compound	symmetry	case	method	remark	mean electron mass [m_e]
ordered GeSe$_{1.5}$S$_{0.5}$	C2	-	PW91	-	0.55
ordered BaSe$_{0.75}$S$_{0.25}$	Pm-3m	-	PBE	-	0.43
Al$_2$GaB$_3$P$_6$	Cm	-	PBE	doubtful	0.34
ordered AlAs$_{0.2}$Sb$_{0.8}$	R3m	-	r2SCAN+D3(BJ)	-	0.16
In$_2$ScGaO$_6$	R3	-	PW91	-	0.28
Sc2Cd2InGaC4	I-42m	-	PBE	-	0.20
YInSc2Al2N6	C2	-	PBE	doubtful	0.52
CdMnSeTe	R3m	-	PBEsol	not the ground state; doubtful: the gap is so narrow that the bands may be inverted	0.77
ordered LuSi$_2$Ta$_{0.5}$Nb$_{0.5}$O$_8$	P-4m2	-	r2SCAN+rVV10	-	2.03
Sc3GaN4	C2/m	-	PBEsol	doubtful: it relaxed to a cell whose proportions differ from the given one's by over 8%	0.31
BiSbSeTe$_2$	R3m	two-dimensional (2D) nanosheet, 1 layer thick	LDA (VWN)	-	0.09
ordered Ge$_{0.5}$Sn$_{2.5}$N$_4$	Pm	-	WC	doubtful: the gap is so narrow that the bands may be inverted	0.12
Mg4Ti2SiGeO12	R3	-	PBE	-	1.51
Cd$_2$MnS$_3$	Imm2	-	PBE+U	-	0.13
ZrSi2GeO8	P2/m	-	PBEsol	-	0.71
ordered MgSn$_{0.25}$Si$_{0.25}$Ge$_{0.5}$O$_3$	P1	-	PBEsol	-	0.28
ordered Ba$_{1.25}$Sr$_{0.75}$ZnS$_3$	Pm	-	PBE	-	0.49
SnPbSi$_2$O$_8$	Pm	-	r2SCAN	-	0.32
ordered AlP$_{0.5}$Sb$_{0.375}$As$_{0.125}$	R3m	-	PBE	-	0.25
As$_2$Se$_3$	C2/m	two-dimensional (2D) nanosheet, 1 layer thick	LDA	-	0.11
TlInGeCl₃I₃	R3m, No. 160	-	revPBE	doubtful: the gap is so narrow that the bands may be inverted	0.24
SnHfSi$_2$O$_8$	P-1	-	TASK	-	0.48
CsTl3Pb4Br12	Pm	-	AM05	-	0.46
ordered Sn$_{0.5}$Ge$_{0.5}$S$_{0.5}$Se$_{0.5}$	Pm	two-dimensional (2D) nanosheet, number of layers: 4	rVV10	doubtful	0.29
BiSi$_2$TaO$_8$	I-4m2	-	LDA	-	1.18
ZrNBr	Pmmn	sheet, 2 layers	LDA	-	0.28
In$_3$Al$_2$BP$_3$Sb$_3$	P31m	-	PBE	-	0.11
Zn4Cd4S4Se3Te	Pm	-	r2SCAN+D4	-	0.14
SnCSi$_{22}$	Amm2	-	GFN1-xTB (tight binding)	doubtful	0.38
ordered Ga$_{0.6}$Al$_{0.4}$As$_{0.4}$Sb$_{0.6}$	Cm	-	PBEsol	-	0.04
Cs$_2$LiGaCl$_6$	R-3m	-	PBE	-	0.80
HfZr$_2$SnS$_8$	Cm	two-dimensional (2D) nanosheet, number of layers: 2	r2SCAN+D3(BJ)	doubtful: differences from other cells or methods may come from unequal k-meshes, smearings or other settings	0.39